Task: estimate the r2SCAN-D4//ωB97X-D3(BJ) (ωB97X-V for some structures) result for the gas-phase reaction MoOF4 + cyclo[CH2SiH2CH2SiH2] → MoO(CH2SiH2CH2SiH2F)F3 (second reactant: a molecular model of a carbosilane ring of two Si; surface modeled: a low-k organosilicate) (remark: not checked against measurements).
Answer: activation enthalpy at 298 K (from separated reactants, singlet path) 87.4 kJ/mol

Q: What does RPBE//r2SCAN+rVV10 give for the clean (110) surface of InP following HF adsorption to a coverage of 0.7 molecules/nm² (1.47 nm² surface cell) (remark: r2SCAN+rVV10 missed its lab check on level shifts)?
A: The shift of the vacuum level from the unmodified surface (against the potential deep in the slab) is 0.26 eV.

Q: What does r²SCAN give for the 96 O atoms in a-InGaZnO4 (pristine structure from quench run 6) (remark: not checked against measurements; a learned potential made the glass)?
A: The standard deviation over atoms of the initial-state O 1s shift is 0.36 eV, the lowest initial-state O 1s binding-energy shift (relative to their mean) is -1.06 eV and the highest initial-state O 1s binding-energy shift (relative to their mean) is 0.78 eV.

Task: estimate the HSE06-D3(BJ)//r2SCAN+rVV10 result for the reaction SiHCl* → Si* + HCl(g) (elimination from an adsorbed fragment; the group's Cl leaves with one of its own H atoms) bridging neighbouring atoms of two dimers in one row (Ge and Ge) on otherwise H-covered Si(001)-2×1, with its top layer of Ge (2.36 nm² cell) (remark: not checked against measurements).
Answer: reaction energy (to the separated products) 2.04 eV, reaction energy (to the adsorbed products, before desorption) 1.81 eV and desorption energy of the gaseous product 0.23 eV

Task: estimate the CCSD(T)//ωB97X-D3(BJ) result for the gas-phase ion-pair formation e⁻ + BH(OH)2 → B(OH)2⁺ + H⁻ + e⁻ (remark: not checked against measurements).
Answer: thermochemical threshold energy at 0 K 10.62 eV

Task: estimate the BEEF-vdW on rev-vdW-DF2 geometries result for an ordered monolayer of the thiol C6HF5S (R-SH → RS* + ½ H2, R = pentafluorophenyl) on bare Cu(111) (3.64 molecules per nm², 2 per cell) (remark: not checked against measurements).
Answer: work function of the uncoated surface 5.00 eV

Task: estimate the GGA-PBEsol result for the B step (close-packed, with a triangular microfacet) on the (111) surface of NiSi2 (fluorite structure, unreconstructed, terrace ending in a whole Si-Ni-Si layer, one layer high, from the vicinal (553) surface with terraces 14.3 Å wide, second lowest-energy edge termination in PBEsol at midway chemical potentials, whose least coordinated atom is Ni with 4 neighbours, with 1 fewer Si atom per period than the crystal and its terraces would have, mean over the Si atoms with 6 neighbours within 2.80 Å).
Answer: outward displacement from the bulk site (normal to the vicinal surface) -0.09 Å and mean change in its bond lengths from the bulk -1.6 %

Q: What does harmonic transition-state theory on optB88-vdW//rev-vdW-DF2 give for the CNH2_ads → NH2_ads + C_ads step on Si-terminated TiSi2(111) with the C54 structure (remark: the same calculation in rev-vdW-DF2 missed its lab check on barriers; the surface itself rearranges)?
A: The log10 of the backward rate constant in s⁻¹ (300 °C, per site at unit coverages) is -0.5.

Task: estimate the ωB97M-V/C-PCM//B3LYP-D4 result for the aqueous oxidation of the Si-C bond of Si(OH)3-CH2SiH3 (a cluster model of SiC or SiCO) by HO2⁻ (3 extra explicit H2O, [etchant] = 1 M, multistep oxidation pathway) (remark: this method missed its lab check).
Answer: Gibbs energy of the reactant complex relative to the separated reactants (25 °C) -15.8 kJ/mol, Gibbs energy of the first transition state relative to the separated reactants (Si-O forms, 25 °C) 23.2 kJ/mol, Gibbs energy of the intermediate relative to the separated reactants (adduct, 25 °C) 14.4 kJ/mol and Gibbs energy of the product complex relative to the separated reactants (25 °C) -316.9 kJ/mol

Q: What does ωB97M-V//ωB97X-D3(BJ) give for the gas-phase DI channel e⁻ + AlHCl2 → 2e⁻ + AlCl2⁺ + H (remark: not checked against measurements)?
A: The thermochemical threshold energy at 0 K is 11.35 eV.

Task: estimate the r²SCAN result for Re on Hf's site in monoclinic HfO2 in P21/c (remark: the spin is unsure).
Answer: unpaired electrons (charge +3) 0.0, unpaired electrons (charge +2) 1, unpaired electrons (charge +1) 2, unpaired electrons (charge 0) 3, unpaired electrons (charge -1) 2 and unpaired electrons (charge -3) 0.0

Task: estimate the r2SCAN+rVV10 result for a shorted capacitor of tetragonal (P4mm) BaTiO3 (001) between RuO2-ended SrRuO3(001) electrodes (17 cation planes thick, ending in BaO, cubic perovskite SrRuO3 strained to fit the film, abrupt single-domain model, with Ca in place of all the outermost cations at its top interface, polarized away from the top interface) (remark: not checked against measurements; sensitive to spin; a band edge is near the Fermi level in r2SCAN+rVV10, so carriers may spill into the film).
Answer: out-of-plane electric field in the film (negative if it opposes the polarization) -2.4 MV/cm